1. bare Ru(0001) surface relative to amorphous HfO2 with 6.7 OH nm⁻², initial uptake of bis(ethylcyclopentadienyl)ruthenium after the inhibitor 3-hexyne (100 Pa; a full layer wherever it stays), under 10 Pa of precursor: transition-state theory on r2SCAN+rVV10 (no better than guessing on published processes) (remark: this method missed its lab check on sticking probabilities; first steps on ideal surfaces, not a film's selectivity; one patch of a glass that a learned potential made; the limits are for a further step that takes 1 s or no time; this approach missed its lab check on selectivity; uptake on Ru(0001) is rough) lower limit of log10 of the uptake rate on Ru(0001) over that on HfO2 (150 °C) -16.7, upper limit of log10 of the uptake rate on Ru(0001) over that on HfO2 (150 °C) -1.3